DFT results

detailed balance with unit sticking on r2SCAN+rVV10//rev-vdW-DF2 run on CH3N(CH3)CHCH2 adsorbed on Al-terminated Ni2Al3(10-11) (remark: the same calculation in rev-vdW-DF2 missed its lab check on binding energies) finished: log10 of the desorption rate constant in s⁻¹ (200 °C) = -5.8, log10 of the desorption rate constant in s⁻¹ (300 °C) = -1.5, log10 of the desorption rate constant in s⁻¹ (400 °C) = 1.6